DFT results

| Compound | Space group | System | Method | Remark | Relative energy taking the Pm atomic ordering with 62% unlike-species pairs as zero [meV per atom] |
|---|---|---|---|---|---|
| monoclinic Cd2HgZnS4 (cadmium mercury zinc sulfide) | Pm, No. 6 | ordered, space group Pm, 46% unlike pairs | WC | - | -0.382 |
| monoclinic Al3SiCP2N | Pm, No. 6 | ordered, space group Pm, 46% unlike pairs | r2SCAN meta-GGA | - | 105.0 |
| orthorhombic SnGe3STeSe2 | Aem2, No. 39 | - | HSE06 hybrid DFT | doubtful: it includes the strain energy of another functional's geometry | 10.54 |